Calculated properties

Compound; Space group; System; Method; Remark; Result
the gas-phase reaction SiH3OCH(CH2N(CH3)2)(CH3) → SiHOCH(CH2N(CH3)2)(CH3) + H2; -; -; PBE0-D3(BJ); -; "magnitude of the transition state's imaginary frequency 1266 cm-1; shortest Si-H distance in the transition state (breaking bond) 1.516 Å; longest Si-H distance in the transition state (breaking bond) 1.743 Å; H-H distance in the transition state (forming bond) 1.179 Å"
alpha-quartz silica; P3_221; N_O–C_Si pair, charge 0, spin 1/2, about C1 symmetry, nucleus: Si with 3 O at 1.61 to 1.62 Å and 1 N at 1.74 Å, 1.74 Å from the atom with the most spin; HSE06; -; "net spin on the atom (in its Voronoi cell) 0.010 electrons; net s spin on the atom (in its PAW sphere) -0.005 electrons; net p spin on the atom (in its PAW sphere) -0.006 electrons; net d spin on the atom (in its PAW sphere) 0.007 electrons"
bond scission of adsorbed N2H4 that gives NH2NH* and H* on ruthenium (10-15); -; -; RPBE//rev-vdW-DF2; not checked against measurements; reaction energy (each species adsorbed separately) -0.41 eV
amorphous InGaZnO4; -; "O atom (neighbours Ga at 1.94 Å (which has 5 O), In at 2.08 Å (6 O), Zn at 2.12 Å (5 O), In at 2.39 Å (6 O); 2.18 Å from the defect) at an O vacancy (charge +2; the missing O was bonded to 1 In and 3 Zn; nearest metals Zn at 2.0 Å, Zn at 2.1 Å, In at 2.3 Å, Zn at 2.6 Å and In at 3.2 Å)"; r²SCAN with half a core hole; "such values missed their lab check; a learned potential made the glass"; "shift of the onset of the O K-edge absorption (relative to the same atom without the defect) 0.08 eV; shift of the centroid of the O K-edge absorption (relative to the same atom without the defect) 0.05 eV"
reaction Co(tmeda)* → Co(CH3N(CH2)CH2CH2N(CH3)CH3)* + H* on Si-terminated CoSi2(111); -; tmeda: tetramethylethylenediamine; harmonic transition-state theory on RPBE//rev-vdW-DF2; -; "log10 of the forward rate constant in s⁻¹ (200 °C) 3.8; log10 of the forward rate constant in s⁻¹ (300 °C) 5.6; log10 of the forward rate constant in s⁻¹ (400 °C) 6.8; log10 of the backward rate constant in s⁻¹ (300 °C, per site at unit coverages) 6.5"
O-site vacancy in 1:1 Ga:Zn amorphous oxide (cation atomic ratio); -; mean over sites; r2SCAN; "a learned potential made the glass; probably too shallow; leaves out levels buried in the valence band, so may be too shallow"; filled Kohn-Sham defect level relative to the conduction band minimum (charge 0) -1.39 eV
PH* + * → H* + P* on Si-terminated Mo3Si(110), with * a surface site; -; -; rev-vdW-DF2; not checked against measurements; reaction energy (each species adsorbed separately) -0.07 eV
acetic acid adsorbed on 4H-SiC(0001), with one OH on each top Si atom; -; coverage 1.02 per nm², intact; ωB97M-V//r²SCAN+rVV10; "not checked against measurements; an idealized termination"; adsorption energy (negative if bound) -0.61 eV
clean TiN(100); -; "reaction [C4H9S]* + WCl5 → Cl* + [C4H9S]WCl4 at a full inhibitor layer of butanethiol (bound by BuSH → C4H9S* + ½ H2; 5.6 per nm²), 1.78 nm² cell, gas at 10 Pa"; transition-state theory on rev-vdW-DF2//r²SCAN+rVV10; "not checked against measurements; from a constrained structure, not a true saddle; in the adsorbed product the ligand only bridges to the surface; other bonds change too; the reference layer relaxed to a lower form; the top may be a constrained point on the way into the layer; with estimated vibrations"; "log10 of the net rate per site in s⁻¹, ignoring competing reactions (250 °C) -25.0; log10 of the net rate per site in s⁻¹, ignoring competing reactions (400 °C) -19.6; log10 of the net rate per site in s⁻¹, ignoring competing reactions (550 °C) -16.2"
a free-standing (001) film of 2 cation layers cut from monoclinic (P21/c) HfO2; -; with 2 × (O replaced by 2 F) on each face per 26 Å² cell; HSE06 on r²SCAN+rVV10 geometries; "not checked against measurements; the k-mesh can miss a band edge"; "ionisation energy (mean of both faces) 10.61 eV; electron affinity (mean of both faces) 3.62 eV; calculated band gap (counting any surface states) 7.0 eV"
ZrSiO4; I41/amd; As on O's site, with the pure elements as reservoirs; HSE06; "an unsure finite-size correction; not checked against measurements"; formation energy with Fermi level at valence band top (charge +5) -4.50 eV
YPdSi; Pmmn; axes a < c < b; r2SCAN; -; "lattice constant a 4.319 Å; lattice constant b 13.997 Å; lattice constant c 7.439 Å"
boron nitride; F-43m; substitutional Ti on the B site at the (111) intrinsic stacking fault, charge +1; r2SCAN; -; "Bader charge of Ti (on the site nearest the fault plane) 2.01 e; distance from Ti to its nearest atom (on the site nearest the fault plane) 1.815 Å; Bader charge of Ti (far from the fault) 1.98 e; distance from Ti to its nearest atom (far from the fault) 1.808 Å"
pristine Ir(111); -; "C atom (bonded to 3 H and N; one of 10 alike) of intact adsorbed Ta(NMe2)5, coverage 0.98 per nm²"; r²SCAN+rVV10; partly dissociated, with a bond stretched by over 18%; "shortest bond length C-H 1.09 Å; longest bond length C-H 1.10 Å; bond length C-N 1.45 Å; height above the adsorbate-free surface's top heavy atom 5.5 Å"
product complex of the gas-phase silylation ScCp3 + SiH4 → Sc(SiH3)Cp2 + CpH; -; singlet; ωB97X-D3(BJ); -; "Sc-C distance (bond that the reaction breaks) 2.91 Å; Sc-C Mayer bond order (bond that the reaction breaks) 0.31; H-Si distance (bond that the reaction breaks) 2.97 Å; H-Si Mayer bond order (bond that the reaction breaks) 0.00; Sc-Si distance (bond that the reaction forms) 2.69 Å; Sc-Si Mayer bond order (bond that the reaction forms) 0.83"
β-Si3N4(0001) functionalized with NH2 at 6.0/nm² and NH at 6.0/nm²; -; "band of the Si-C stretch of CH3 bonded to Si (mixed with the skeletal bend at Si bonded to C and three N; the higher in wavenumber of 2 such; one mode per cell) at the reacting site after the step N-H* + SiMe2(NMe2)2 → N-SiMe(NMe2)2* + CH4, 1.5 nm² cell"; rev-vdW-DF2; the product may have lower forms; mean length of the stretching bonds 1.881 Å